[r2SCANh] hessite (Ag₂Te): computed direct gap Eg^dir = 0.22 eV, density = 8.23 g/cc, E_compound − E_competing phases = 7 meV/atom [lab value: density = 8.4 g/cm³ (hessite, calculated from X-ray cell)]